First-principles data

Crystal & Space group & Functional & Ru 4d orbital occupancy per atom & Normalized first moment of the occupied Ru 4d projected density of states about E$_{F}$ [eV] & Rh 4d orbital occupancy per atom & Normalized first moment of the occupied Rh 4d projected density of states about E$_{F}$ [eV] & Pt 5d orbital occupancy per atom & Normalized first moment of the occupied Pt 5d projected density of states about E$_{F}$ [eV] \\
\hline
Ru2RhPt6 & C2/m & r2SCAN & 7.1 & -3.12 & 8.2 & -2.83 & 8.9 & -3.80 \\